Computed values

According to hybrid DFT (HSE06), a SrAl2O(BO3)2(01-12) slab (R-3c) (terminated by a half layer of O over a half layer of Sr, a half layer of O and B, from the bulk band edges) has a VBM depth below vacuum of 8.23 eV.
At the r2SCAN+rVV10 level, a Pb9O4Br10(110) slab (P4/n) (terminated by a half layer of Br over PbBr, from the bulk band edges) shows a VBM depth below vacuum of 6.72 eV.
At the r2SCAN+rVV10 level, a C7H8CuIN2O(001) slab (P-1) (terminated by H over H (out of CH), a half layer of C, C (out of CH), 2 H, C and H, from the bulk band edges) shows a VBM depth below vacuum of 3.84 eV.
According to r2SCAN+rVV10, the (010) surface of Ba7B4S13 (C2/c) (ending in S over 2 S, from the bulk band edges) has a VBM depth below vacuum of 5.02 eV.
According to DFT (r2SCAN), a wurtzite AlP(11-20) slab (terminated by AlP over AlP, from the bulk band edges) has a VBM depth below vacuum of 5.82 eV.
According to DFT (r2SCAN), a LuCu2O4(111) slab (C2/c) (terminated by O over Cu, from the bulk band edges) has a VBM depth below vacuum of 5.88 eV.
According to hybrid DFT (HSE06), a FeB2(100) slab (Pnma) (terminated by 2 B over Fe, from the bulk band edges) has a VBM depth below vacuum of 5.75 eV.
According to hybrid DFT (HSE06), a Sr2SiTe2S2(10-4) slab (P2_1/m) (terminated by Sr0.5Te0.5 (out of Sr2SiTe2S2) over a half layer of Sr2SiTe2S2, Sr1.5SiTe1.5S2 (out of Sr2SiTe2S2) and Sr2SiTe2S2, from the bulk band edges) has a VBM depth below vacuum of 3.63 eV.
According to DFT (r2SCAN), a NaMgAs(100) slab (P4/nmm) (terminated by a half layer of NaMgAs over NaMgAs, from the bulk band edges) has a VBM depth below vacuum of 4.30 eV.
At the hybrid DFT (HSE06) level, a C20H32CdN4O6S2(01-1) slab (P-1) (terminated by H (out of C2O2NH2) over H, 2 H (out of NH2), C2H (out of C3H3), CH2 (out of C3H3), N (out of NH2), 3 H, H, H, C2O2NH (out of C2O2NH2) and C2OH2, from the bulk band edges) shows a VBM depth below vacuum of 5.87 eV.
According to hybrid DFT (HSE06), the (10-10) surface of Y6MnSi2S14 (P3) (ending in half a plane of Mn over S, from the bulk band edges) has a VBM depth below vacuum of 5.39 eV.
At the hybrid DFT (HSE06) level, an AgZn2AlTe4(110) slab (I-42m) (terminated by Te over 2 Zn, from the bulk band edges) shows a VBM depth below vacuum of 5.72 eV.
At the hybrid DFT (HSE06) level, the (001) face of parakeldyshite (Na2ZrSi2O7) (terminated by NaO over SiO, from the bulk band edges) shows a VBM depth below vacuum of 5.93 eV.
At the r2SCAN+rVV10 level, a C16H36Ag2N4O5(10-1) slab (C2) (terminated by H (out of 3 H) over H (out of CH3O), C, CH2O (out of CH3O), 2 H, 2 H (out of 3 H) and O, from the bulk band edges) shows a VBM depth below vacuum of 5.05 eV.
At the DFT (r2SCAN) level, an Al2SnS4(010) slab (Cccm) (terminated by a half layer of Sn over S, from the bulk band edges) shows a VBM depth below vacuum of 5.54 eV.
At the DFT (r2SCAN) level, a NaNd3GeS7(10-10) slab (P6_3) (terminated by S over S and Nd, from the bulk band edges) (remark: 4f levels left out) shows a VBM depth below vacuum of 6.08 eV.